FeNi4 (I4/m) / DFT-PBEsol / density of states within about 0.2 eV of the Fermi energy: 1.276 states/eV per atom / near-E_F spin polarization: -72.65 % / highest spin moment of any atom: 2.684 μB / magnetocrystalline anisotropy energy (MAE, easy axis positive): 0.019 meV/atom / E_MCA/V (easy axis positive): 0.291 MJ/m³ / m_L (most magnetic element): 0.051 μB; vs experiment: FeNi4 (Fm-3m): magnetic anisotropy constant 0.00015 MJ/m³ (approximate value)
Pb3As2O8 (C2/m) / DFT-HSE06 / calculated bandgap: 4.5 eV
Sr2NiAuAl4 (Amm2), -3% biaxial strain in the (001) plane / DFT-r2SCAN / calculated bandgap: 0.0 eV
Fe4IrPd3 (P4/mmm) / DFT-r2SCAN / density of states within about 0.2 eV of the Fermi energy: 0.771 states/eV per atom / near-E_F spin polarization: -57.05 % / highest spin moment of any atom: 3.306 μB
PbFe4As10O22 (P-1), +0.5% biaxial strain in the (001) plane / rVV10 (remark: not the ground state) / lowest zone-center optical phonon frequency (negative if imaginary): 36.11 cm⁻¹
Sn3Zn3Se4Te2 (P3m1), on the lattice of Hg3Zn3Se4Te2 / DFT-PBEsol / avg. NN distance r_NN: 2.587 Å / mean distance d_avg of the 4 nearest atoms from the Sn site: 2.843 Å
C10H2Br2O2S2 (C2/c) / rVV10 / CBM effective mass: 3.84 m₀
ZnAlSbSe (R3m) / DFT-HSE06 / calculated bandgap: 1.0 eV
HfZr3Co4Fe4In4 (P-43m) / DFT-r2SCAN / calculated density: 9.524 g cm⁻³ / avg. NN distance r_NN: 2.681 Å / cell length a: 6.205 Å / mean distance d_avg of the 8 nearest atoms from the Fe site: 2.687 Å
In3Ga3P5As (P3m1), +2% uniaxial strain along [1-100] / HSE06@PBE / calculated lowest direct band-gap energy E_dir: 1.186 eV
Li2MoTe4 (I-42m), at 1 GPa / rev-vdW-DF2 / V/N: 30 Å^3/atom
ordered LuTe0.5S0.5 (R3m) / HSEsol+SOC / calculated bandgap: 0.0 eV